Computed values

When gaseous Mn(iPr-amd)2⁻ (septet, anion of: bis(N,N'-diisopropylacetamidinato)manganese) is calculated with ωB97X-D3(BJ) (remark: the ion is at best metastable), the stockholder (Hirshfeld) charge on Mn is 0.06 e, the Hirshfeld charge on each N,N'-diisopropylacetamidinato ligand is -0.53 e, the Hirshfeld spin on Mn is 5.45, the lowest Hirshfeld spin population on one N,N'-diisopropylacetamidinato ligand is 0.27 and the highest Hirshfeld spin population on one N,N'-diisopropylacetamidinato ligand is 0.28. We ran ωB97X-D3(BJ) on gaseous Mn(OH)(Me-amd) (name: (N,N'-dimethylacetamidinato)(hydroxo)manganese) and found that its stockholder (Hirshfeld) charge on Mn is 0.50 e, its sum of Hirshfeld atomic charges over the OH ligand is -0.33 e, its Hirshfeld charge of the N,N'-dimethylacetamidinate ligand is -0.17 e, its Hirshfeld spin on Mn is 4.67, its Hirshfeld spin population on the hydroxo ligand is 0.14 and its Hirshfeld spin population on the N,N'-dimethylacetamidinato ligand is 0.19.